Calculated properties

| compound | space group | system | theory | remark | defect formation energy [eV] |
|---|---|---|---|---|---|
| MoWSTe3 | No. 156 | V_S^0 defect, pure-element reservoirs, 24-atom supercell | r²SCAN | doubtful: it includes the strain energy of another functional's geometry | 3.50 |